Calculations on a fully strained (unrelaxed in-plane) epitaxial Al layer on Au(111) with PBEsol (remark: the same calculation in r2SCAN+rVV10 missed its lab check on wetting) yield a formation energy per atom of monolayer 1 relative to the unstrained bulk metal (negative = wetting) of -0.32 eV, a ΔE_f (ML 2) per atom vs. unstrained bulk metal of -0.09 eV, a ΔE_f (ML 3) per atom vs. unstrained bulk metal of 0.05 eV, a surface energy change Δγ at 1 ML, with the film metal referenced to its bulk of -0.71 J m-2, an adsorption energy per atom of the first monolayer, free-atom reference (positive = exothermic) of 4.13 eV and an overlayer-to-subsurface energy difference per atom, E_sub − E_surf, for the first ML capped by one substrate layer of -0.33 eV.

With PBEsol, we obtain for a pseudomorphic Zn overlayer on clean ZrN(100) (remark: the same calculation in r2SCAN+rVV10 missed its lab check on wetting) a formation energy per atom of monolayer 1 relative to the unstrained bulk metal (negative = wetting) of 0.52 eV, a ΔE_f (ML 2) per atom vs. unstrained bulk metal of 0.01 eV, a ΔE_f (ML 3) per atom vs. unstrained bulk metal of 0.12 eV, a surface energy change Δγ at 1 ML, with the film metal referenced to its bulk of 0.80 J m-2 and an adsorption energy per atom of the first monolayer, free-atom reference (positive = exothermic) of 1.06 eV.

With r2SCAN+rVV10, we obtain for pseudomorphic Ag on clean cubic TaN(100) (remark: this method missed its lab check on wetting; depends on the slab's thickness, as the crystal is unstable; a soft, vacancy-free slab, unlike the real crystal; the slab's layers can slide, which moves energies by 0.2 eV) a formation energy per atom of monolayer 1 relative to the unstrained bulk metal (negative = wetting) of 0.52 eV, a ΔE_f (ML 2) per atom vs. unstrained bulk metal of -0.01 eV, a surface energy change Δγ at 1 ML, with the film metal referenced to its bulk of 0.87 J m-2 and an adsorption energy per atom of the first monolayer, free-atom reference (positive = exothermic) of 2.65 eV.

Calculations on pseudomorphic V on Ti(0001) with rev-vdW-DF2 (remark: the same calculation in r2SCAN+rVV10 missed its lab check on wetting; the slab's magnetism may be an artefact; a layer relaxed to another structure in this method) yield a formation energy per atom of monolayer 1 relative to the unstrained bulk metal (negative = wetting) of 0.56 eV, a ΔE_f (ML 2) per atom vs. unstrained bulk metal of -0.08 eV, a ΔE_f (ML 3) per atom vs. unstrained bulk metal of 0.31 eV, a surface energy change Δγ at 1 ML, with the film metal referenced to its bulk of 1.21 J m-2 and an overlayer-to-subsurface energy difference per atom, E_sub − E_surf, for the first ML capped by one substrate layer of -0.28 eV.

Calculations on a fully strained (unrelaxed in-plane) epitaxial Ti layer on Zr(0001) with rev-vdW-DF2 (remark: the same calculation in r2SCAN+rVV10 missed its lab check on wetting) yield a formation energy per atom of monolayer 1 relative to the unstrained bulk metal (negative = wetting) of 0.31 eV, a ΔE_f (ML 2) per atom vs. unstrained bulk metal of 0.12 eV, a surface energy change Δγ at 1 ML, with the film metal referenced to its bulk of 0.56 J m-2, an adsorption energy per atom of the first monolayer, free-atom reference (positive = exothermic) of 5.07 eV and an overlayer-to-subsurface energy difference per atom, E_sub − E_surf, for the first ML capped by one substrate layer of -0.18 eV.

With r2SCAN+rVV10, we obtain for pseudomorphic Fe on Ag(110) (remark: this method missed its lab check on wetting) a formation energy per atom of monolayer 1 relative to the unstrained bulk metal (negative = wetting) of 1.45 eV, a surface energy change Δγ at 1 ML, with the film metal referenced to its bulk of 1.98 J m-2, an adsorption energy per atom of the first monolayer, free-atom reference (positive = exothermic) of 3.43 eV and an overlayer-to-subsurface energy difference per atom, E_sub − E_surf, for the first ML capped by one substrate layer of -0.21 eV.

With RPBE, we obtain for a fully strained (unrelaxed in-plane) epitaxial Ti layer on Rh(111) (remark: the same calculation in r2SCAN+rVV10 missed its lab check on wetting) a formation energy per atom of monolayer 1 relative to the unstrained bulk metal (negative = wetting) of -0.27 eV, a ΔE_f (ML 2) per atom vs. unstrained bulk metal of 0.10 eV, a ΔE_f (ML 3) per atom vs. unstrained bulk metal of 0.20 eV, a surface energy change Δγ at 1 ML, with the film metal referenced to its bulk of -0.67 J m-2, an adsorption energy per atom of the first monolayer, free-atom reference (positive = exothermic) of 5.08 eV and an overlayer-to-subsurface energy difference per atom, E_sub − E_surf, for the first ML capped by one substrate layer of -1.04 eV.

Calculations on a fully strained (unrelaxed in-plane) epitaxial Ni layer on Pd(110) with PBEsol (remark: the same calculation in r2SCAN+rVV10 missed its lab check on wetting) yield a formation energy per atom of monolayer 1 relative to the unstrained bulk metal (negative = wetting) of 0.23 eV, a ΔE_f (ML 2) per atom vs. unstrained bulk metal of 0.56 eV, a surface energy change Δγ at 1 ML, with the film metal referenced to its bulk of 0.35 J m-2, an adsorption energy per atom of the first monolayer, free-atom reference (positive = exothermic) of 5.23 eV and an overlayer-to-subsurface energy difference per atom, E_sub − E_surf, for the first ML capped by one substrate layer of 0.03 eV.